Simulation summary

crystal; case; theory; remark; result
a-InGaZnO (In:Ga:Zn = 1:1:4); "metal with a share of the trapped electrons at an O vacancy holding one H (charge -1; with two electrons trapped on metals)"; LAK on r²SCAN geometries; "such values missed their lab check; a learned potential made the glass; most sites may ionize in a larger cell; some sites include a lasting rearrangement of the glass; most sites are probably less stable than at charge +1"; "site-averaged magnitude of the ⁶⁷Zn NMR quadrupolar coupling C_Q (14 such Zn sites) 25.7 MHz; smallest absolute ⁶⁷Zn NQCC (C_Q) of 14 sites with Zn in that position 12.3 MHz; max abs(C_Q) of ⁶⁷Zn over 14 sites where the atom is Zn 44.6 MHz; spread (1 s.d.) in the absolute value of the nuclear quadrupole coupling constant C_Q of ⁶⁷Zn among 14 sites where the atom is zinc 11.4 MHz; average of abs(C_Q) for zinc-67 over the 9 sites where it is bound to 3 O 21.1 MHz"
amorphous In-Zn-O with In:Zn = 2:1; metal atom (of those within 4 Å) whose 1s level changes most at an O vacancy (charge +2); HSE06 on r²SCAN geometries; "such values missed their lab check; a learned potential made the glass; some sites include a lasting rearrangement of the glass"; "site-averaged magnitude of the ⁶⁷Zn NMR quadrupolar coupling C_Q (11 such Zn sites) 37.8 MHz; smallest absolute ⁶⁷Zn NQCC (C_Q) of 11 sites with Zn in that position 14.1 MHz; max abs(C_Q) of ⁶⁷Zn over 11 sites where the atom is Zn 60.6 MHz; spread (1 s.d.) in the absolute value of the nuclear quadrupole coupling constant C_Q of ⁶⁷Zn among 11 sites where the atom is zinc 16.7 MHz; average of abs(C_Q) for zinc-67 over the 5 sites where it is bound to 3 O 52.2 MHz; average of abs(C_Q) for zinc-67 over the 5 sites where it is bound to 4 O 27.7 MHz"
a-InGaZnO (In:Ga:Zn = 5:1:3); metal atom (of those within 4 Å) whose 1s level changes most at an O vacancy (charge +2); r²SCAN; "such values missed their lab check; a learned potential made the glass; most sites include a lasting rearrangement of the glass"; "site-averaged magnitude of the ⁶⁷Zn NMR quadrupolar coupling C_Q (13 such Zn sites) 37.0 MHz; smallest absolute ⁶⁷Zn NQCC (C_Q) of 13 sites with Zn in that position 13.3 MHz; max abs(C_Q) of ⁶⁷Zn over 13 sites where the atom is Zn 56.2 MHz; spread (1 s.d.) in the absolute value of the nuclear quadrupole coupling constant C_Q of ⁶⁷Zn among 13 sites where the atom is zinc 15.9 MHz; average of abs(C_Q) for zinc-67 over the 6 sites where it is bound to 3 O 50.8 MHz; average of abs(C_Q) for zinc-67 over the 6 sites where it is bound to 4 O 25.6 MHz"
a-InGaZnO (In:Ga:Zn = 3:1:1); metal atom (of those within 4 Å) whose 1s level changes most at interstitial H (charge +1); LAK on r²SCAN geometries; "such values missed their lab check; a learned potential made the glass; some sites include a lasting rearrangement of the glass"; "site-averaged magnitude of the ⁶⁷Zn NMR quadrupolar coupling C_Q (6 such Zn sites) 34.5 MHz; smallest absolute ⁶⁷Zn NQCC (C_Q) of 6 sites with Zn in that position 16.8 MHz; max abs(C_Q) of ⁶⁷Zn over 6 sites where the atom is Zn 49.1 MHz; spread (1 s.d.) in the absolute value of the nuclear quadrupole coupling constant C_Q of ⁶⁷Zn among 6 sites where the atom is zinc 11.0 MHz"
a-InGaZnO (In:Ga:Zn = 1:3:2); nearest metal to an H on metal at an O vacancy holding one H (charge +1); LAK on r²SCAN geometries; "such values missed their lab check; a learned potential made the glass"; "site-averaged magnitude of the ⁶⁷Zn NMR quadrupolar coupling C_Q (4 such Zn sites) 21.2 MHz; smallest absolute ⁶⁷Zn NQCC (C_Q) of 4 sites with Zn in that position 18.4 MHz; max abs(C_Q) of ⁶⁷Zn over 4 sites where the atom is Zn 23.5 MHz; spread (1 s.d.) in the absolute value of the nuclear quadrupole coupling constant C_Q of ⁶⁷Zn among 4 sites where the atom is zinc 2.2 MHz"